As₅P₃ (P1, No. 1), P1 order with 42% unlike pairs / MS2 (remark: doubtful: it includes the strain energy of another functional's geometry) / energy relative to the P1 ordering with 75% unlike pairs -14.54 meV/atom
Mo₅Ge₃ (I4/mcm, No. 140), -2.25% uniaxial strain along [110] / r2SCAN meta-GGA / mean transverse strain ε_trans 0.682 %
MoRh₈ (I4/mmm, No. 139), -3% biaxial strain in the (001) plane / r2SCAN meta-GGA / ε_⊥ (normal to the (001) plane) 2.931 %
Ta₄TiCrFe₂ (P4/mmm, No. 123) / r2SCAN+SOC / magnetization M 0.11 μ_B/atom
UCo₂Ni₂In (C222₁, No. 20) / v2-sregTM / density of states within about 0.4 eV of the Fermi energy 1.099 states/eV per atom
MnTiCl₆ (R3̄, No. 148) / HSE06 hybrid DFT / enthalpy of formation -1.57 eV per atom
TaMoC₂ (P6̄m2, No. 187), +6.75% shear strain between [0001] and [11-20] / AM05 / theoretical electronic band gap 0.00 eV
RbAu₂PSe₄ (I222, No. 23) / r2SCAN meta-GGA / orientationally averaged effective hole mass (harmonic average) 0.630 m0